DFT results

Si(100)-(2×1):H surface (initially one H per dimer atom) with HCl added at a coverage of 2.5 nm⁻², recoil ejection of SiHCl2 from the surface, surface-normal impulse toward the vacuum on all of SiHCl₂, linked to the slab by 1 Si–Si bond, its Si located 1.08 Å below the uppermost atom, 1.18 nm² cell at 0 K by HSE06 on r2SCAN geometries (remark: the same calculation in r2SCAN missed its lab check on differences between elements' cohesive energies) => unrelaxed removal energy of neutral SiHCl₂ (all atoms fixed) 2.87 eV
rearranged form of bare monoclinic HfO2(001), recoil ejection of O from the surface, outward normal impulse on an outermost oxygen atom bound to the surface via 2 hafnium neighbors, 1.06 nm² simulation cell at 0 K by r2SCAN (remark: not checked against measurements) => unrelaxed removal energy of neutral O (all atoms fixed) 9.71 eV
amorphous SiO2 with 4.1 Si-CH3 per nm², recoil ejection of H from the surface, H recoil perpendicular to and away from the surface, outermost site, 1 H–C surface bond, cell area 1.45 nm², 0 K by PBEsol on r2SCAN geometries (remark: not checked against measurements; a learned potential made the glass) => unrelaxed removal energy of neutral H (all atoms fixed) 5.08 eV
bare AlN(101̄0) surface, recoil ejection of Al from the surface, primary knock-on atom Al, 0.21 Å deeper than the outermost atom, 3 Al–N bonds to the slab, directed along the normal toward vacuum, 0.93 nm² cell, 0 K by r2SCAN+rVV10 on r2SCAN geometries (remark: not checked against measurements) => unrelaxed removal energy of neutral Al (all atoms fixed) 11.90 eV